Computed values

With r²SCAN+rVV10, we obtain for Ca(BF4)2 (space group R-3) an E(VB) − E(VB−1) of 0.08 eV.